Calculated properties

fluorite-type tin(IV) oxide was studied in WC, where its density of states within about 0.2 eV of the Fermi level equals 0.021 states/eV per atom.

Within PBE+D3(BJ), CuZnBiS4 (space group I-4) (at 0.5 GPa) (remark: doubtful) is found to have a density of states within about 0.2 eV of the Fermi level of 0.305 states/eV per atom.

monoclinic Nb<sub>3</sub>HfSi<sub>3</sub>Ge (space group Pm, monoclinic) (+1% uniaxial strain along [010], other dimensions held) was studied in PBEsol, where its density of states within about 0.2 eV of the Fermi level equals 0.561 states/eV per atom, its energy relative to the unstrained cell equals 1.382 meV/atom and its uniaxial stress, positive in tension equals 2.626 GPa.

L11 CuNi was studied in revTPSS (remark: doubtful), where its density of states within about 0.2 eV of the Fermi level equals 0.905 states/eV per atom.

layered perovskite SRO214 (space group I4/mmm, tetragonal) (-2.25% biaxial strain in the (001) plane) was studied in r2SCAN+rVV10, where its density of states within about 0.2 eV of the Fermi level equals 0.411 states/eV per atom, its energy relative to the unstrained cell equals 17.93 meV/atom and its mean in-plane stress, positive in tension equals -9.681 GPa.

rhombohedral HgPbTe<sub>2</sub> (space group R-3m, rhombohedral) (at 4 GPa) was studied in r2SCAN, where its density of states within about 0.2 eV of the Fermi level equals 0.318 states/eV per atom and its mean Fermi velocity equals 7.100 10⁵ m/s.

Within r2SCAN+SOC, orthorhombic ordered TiSe<sub>0.5</sub>S<sub>0.5</sub> (space group Imm2, orthorhombic) (+1.5% biaxial strain in the (100) plane, other dimensions held) (remark: doubtful) is found to have a density of states within about 0.2 eV of the Fermi level of 0.177 states/eV per atom.

Within PBE+D3(BJ), SbNbAs2I2 (space group P-6m2) is found to have a density of states within about 0.2 eV of the Fermi level of 0.644 states/eV per atom.

hexagonal SnPd<sub>3</sub> (space group P-6m2, hexagonal) (+2.4% biaxial strain in the (0001) plane) was studied in PBE, where its density of states within about 0.2 eV of the Fermi level equals 0.675 states/eV per atom, its mean Fermi velocity equals 3.996 10⁵ m/s, its energy relative to the unstrained cell equals 4.213 meV/atom and its mean in-plane stress, positive in tension equals 1.554 GPa.

Within PBE, a sheet of TaS2 is found to have a density of states within about 0.2 eV of the Fermi level of 0.762 states/eV per atom.

ZrScAuGa (space group F-43m) was studied in LDA (VWN), where its density of states within about 0.2 eV of the Fermi level equals 1.369 states/eV per atom and its mean Fermi velocity equals 1.854 10⁵ m/s.

B2 TiRu (space group Pm-3m) was studied in PBEsol, where its density of states within about 0.2 eV of the Fermi level equals 0.263 states/eV per atom and its mean Fermi velocity equals 6.907 10⁵ m/s.